DFT results

As measured, Bi2Se3 (R-3m) has an electron mass of 0.15 m_e (trigonal, density-of-states).
Task: estimate the r2SCAN+rVV10 result for rhombohedral Bi$_2$Se$_3$.
Answer: conduction-band effective mass 0.18 mₑ

Q: What does r2SCAN+rVV10 give for Tb$_8$CrTe$_{13}$Cl [Cmc2$_1$]?
A: The spin polarization P of the electric current is -20 %.

Task: estimate the DFT-r2SCAN result for Ca$_2$RuAl$_3$ [R-3m].
Answer: μ_0M_s 0.049 T and degree of spin polarisation at the Fermi energy -8 %

Task: estimate the DFT-r2SCAN result for In2Al4O9 [P-3c1].
Answer: mean Bader charge on indium atoms 1.96 e, mean Bader charge on aluminum atoms 2.59 e and mean Bader charge on oxygen atoms -1.58 e

Q: What does r2SCAN+rVV10 give for K$_4$(CO$_3$)$_2$·3H$_2$O [C2/c]?
A: The energy offset between the first and second valence bands is 0.00 eV.

Task: estimate the DFT-r2SCAN result for CuMgPt$_2$O$_6$ [Cmmm].
Answer: electron effective mass along [010] 1.4 mₑ, electron mass parallel to the c-axis 2.4 mₑ and effective mass of electrons along the crystallographic a axis 9.6 mₑ

Task: estimate the DFT-r2SCAN result for Hf$_6$CoGa$_2$ [P-62m].
Answer: mean Bader basin volume V$_{Bader}$ of Hf 17.6 Å³, mean Bader basin volume V$_{Bader}$ of Co 20.0 Å³ and mean Bader basin volume V$_{Bader}$ of Ga 23.1 Å³

Q: What does r2SCAN+rVV10 shifted to the HSE06 gap give for Na2NpCl5 [Cmcm]?
A: The refractive index along the a axis at 589 nm is 1.61, the refractive index for 589 nm light polarised parallel to the b-axis is 1.61 and the n$_c$(589 nm) is 1.65.

Task: estimate the DFT-r2SCAN result for La$_3$Ir$_2$O [C2/c].
Answer: calculated band gap in the presence of spin-orbit coupling 0.00 eV

Task: estimate the DFT-r2SCAN result for Cr$_2$Ru$_3$Ir$_3$ [Pm].
Answer: electron occupation of the 3d subshell per chromium atom 5.0, Cr 3d-band center vs. E$_F$ (occupied states) -2.41 eV, electron occupation of the 4d subshell per ruthenium atom 7.2, Ru 4d-band center vs. E$_F$ (occupied states) -3.19 eV, electron occupation of the 5d subshell per iridium atom 7.8 and Ir 5d-band center vs. E$_F$ (occupied states) -3.80 eV

Q: What does DFT-r2SCAN give for HfZr$_9$Sn$_2$ [P4/mmm]?
A: The mean Bader charge on hafnium atoms is -0.25 e, the mean Bader charge on zirconium atoms is 0.40 e and the mean Bader charge on tin atoms is -1.68 e.

Q: What does r2SCAN+U give for KCu$_7$CdO$_2$(SeO$_3$)$_2$Cl$_9$ [P6$_3$/mmc]?
A: The principal component of the electric field gradient at the selenium site is -34.6 ×10²¹ V/m² and the Se quadrupolar asymmetry parameter η$_Q$ is 0.00.

Q: What does DFT-r2SCAN give for Ti$_2$CoP [P2$_1$/m]?
A: The intensity reflection coefficient at 450 nm is 51 %, the intensity reflection coefficient at 550 nm is 51 %, the intensity reflection coefficient at 633 nm is 52 % and the intensity reflection coefficient at 650 nm is 52 %.

Task: estimate the DFT-r2SCAN result for Mg2InTaN4 [I-42m].
Answer: electron occupation of the 5s subshell per indium atom 0.8, barycentre of the filled part of the In 5s band referenced to the valence band edge E$_v$ -6.21 eV, electron occupation of the 5p subshell per indium atom 1.1, barycentre of the filled part of the In 5p band referenced to the valence band edge E$_v$ -2.71 eV, electron occupation of the 5d subshell per tantalum atom 2.9 and barycentre of the filled part of the Ta 5d band referenced to the valence band edge E$_v$ -2.68 eV

Q: What does DFT-r2SCAN give for Ca$_3$Au$_2$Zn$_2$As$_4$ [P-3m1]?
A: The absorptive part of the interband relative permittivity at 0.5 eV is 7.7, the absorptive part of the interband relative permittivity at 0.75 eV is 9.9, the absorptive part of the interband relative permittivity at 1 eV is 6.0, the absorptive part of the interband relative permittivity at 1.25 eV is 4.0, the absorptive part of the interband relative permittivity at 1.5 eV is 3.6 and the absorptive part of the interband relative permittivity at 2 eV is 5.0.

Task: estimate the DFT-r2SCAN result for beta-MoB [Cmcm].
Answer: C$_{11}$ 558 GPa, C$_{12}$ 216 GPa, C$_{13}$ 186 GPa, C$_{22}$ 548 GPa, C$_{23}$ 211 GPa and C$_{33}$ 585 GPa

Task: estimate the r2SCAN+U result for Ba$_2$CuSi$_2$O$_7$ [C2/c].
Answer: net magnetization 0.00 μB per atom

Task: estimate the r2SCAN+rVV10 result for RbAuUTeSe2 [Cmcm].
Answer: electron mass parallel to the c-axis 2.2 mₑ and effective mass of electrons along the crystallographic a axis 3.7 mₑ

Q: What does r2SCAN+SOC give for Sr2AlO3F [P4/nmm]?
A: The VB spin splitting is 0.00 meV, the valence-band spin-splitting strength α$_v$ is 0.00 eV Å, the conduction band spin-splitting energy is 0.00 meV and the coefficient α of the linear-in-k spin splitting in the conduction band is 0.00 eV Å.

Q: What does DFT-r2SCAN give for EuHg$_2$In [Fm-3m]?
A: The bare Drude plasma energy is 5.26 eV, the lowest of the three principal unscreened plasma energies is 5.16 eV, the energy of the lowest-lying plasmon is 9.56 eV, the plasmonic quality factor −ε$_1$/ε$_2$ at 633 nm is 1.5, the solar absorptance of an opaque sample is 27 % and the fraction of daylight transmitted by a 10-nm-thick film is 37 %.

Q: What does DFT-r2SCAN give for La$_3$Cu$_4$Zn$_4$ [Immm]?
A: The bare Drude plasma energy is 4.27 eV, the lowest of the three principal unscreened plasma energies is 3.55 eV, the energy of the lowest-lying plasmon is 12.11 eV, the plasmonic quality factor −ε$_1$/ε$_2$ at 633 nm is 1.0, the solar absorptance of an opaque sample is 29 % and the fraction of daylight transmitted by a 10-nm-thick film is 36 %.

Task: estimate the r2SCAN+rVV10 result for InSe$_3$ [P1].
Answer: E$_{hull}$ 84 meV atom⁻¹, cohesive energy E$_c$ 3.02 eV/atom and density ρ 5.17 g/cc

Q: What does DFT-r2SCAN give for Ca$_2$TiGeO$_6$ [P4/mmm]?
A: The G-modulus is 125 GPa, the E is 310 GPa, the Poisson's ratio ν is 0.24, the density ρ is 4.52 g/cc, the B is 201 GPa and the universal anisotropy factor A$_U$ is 0.00.

Q: What does r2SCAN shifted to the HSE06 gap give for Y$_3$InO$_6$ [R-3]?
A: The optical absorption edge at 1 μm⁻¹ (direct transitions only) is 5.44 eV, the calculated offset of the absorption onset above the band gap is 0.24 eV, the optical absorption edge at 10 μm⁻¹ (direct transitions only) is 6.28 eV, the 589 nm absorption coefficient due to k-conserving transitions is 0.00 per μm and the photovoltaic efficiency limit of a 0.5 μm film from direct optical transitions is 0.0 %.

Q: What does DFT-HSE06 give for Cu$_3$(TeO$_3$)$_2$I$_2$ [C2/m]?
A: The max. abs. magnetic moment per Cu atom (within atomic spheres) is 0.72 μ_B.

Task: estimate the DFT-r2SCAN result for Sr$_3$In$_{11}$ [Immm].
Answer: ħω_p 4.26 eV, √⟨v_F²⟩ 7.39 ×10⁵ m/s, interconnect figure of merit ρλ 21.7 ×10⁻¹⁶ Ω m², smallest intraband plasma frequency 3.95 eV, plasma frequency along the direction where it is highest 4.43 eV and product of resistivity and electron mean free path along the most favourable axis 19.4 ×10⁻¹⁶ Ω m²

Q: What does r2SCAN+rVV10 give for Sr3PdSn3Bi2 [P-62m]?
A: The electron occupation of the 6s subshell per bismuth atom is 1.8, the Bi 6s-band center vs. E$_F$ (occupied states) is -11.06 eV, the electron occupation of the 6p subshell per bismuth atom is 4.1 and the Bi 6p-band center vs. E$_F$ (occupied states) is -2.41 eV.

Q: What does r2SCAN+rVV10 give for Pb$_5$Bi$_2$Te$_2$Se$_6$ [P-3m1]?
A: The mean Bader charge on lead atoms is 0.94 e, the mean Bader charge on bismuth atoms is 0.89 e, the mean Bader charge on tellurium atoms is -0.45 e and the mean Bader charge on selenium atoms is -0.93 e.

Q: What does DFT-r2SCAN give for Sr4Ru3O10 [I4/mmm]?
A: The logarithmic volume derivative of the magnetic moment is 0.34 and the B is 164 GPa.

Task: estimate the DFT-r2SCAN result for YIrZn [Cmcm] (remark: metallic, and in good metals electrons carry most of the heat).
Answer: electronic heat conductivity λ$_e$ at 300 K by the Wiedemann–Franz–Lorenz law 24 W/(m K), bulk/shear modulus ratio 2.59, speed of sound (longitudinal) 4.34 km/s, shear wave velocity 2.19 km/s, Debye sound velocity v$_D$ 2.46 km/s, Debye temperature 275 K and κ$_{ph}$,min 0.68 W/(m K)

Task: estimate the r2SCAN+rVV10 result for AuInSe$_2$ [P-42$_1$m].
Answer: bandgap pressure coefficient α$_P$ -36.7 meV/GPa, calculated derivative of the band gap with respect to ln V 1.09 eV, calculated change in the smallest direct energy gap per unit volumetric strain -0.11 eV and B 29.7 GPa

Q: What does DFT-r2SCAN give for SrRh$_2$Al$_5$ [Immm]?
A: The C$_{11}$ is 97.2 GPa, the C$_{12}$ is 59.4 GPa, the C$_{13}$ is 46.0 GPa, the C$_{22}$ is 153 GPa, the C$_{23}$ is 61.4 GPa and the C$_{33}$ is 117 GPa.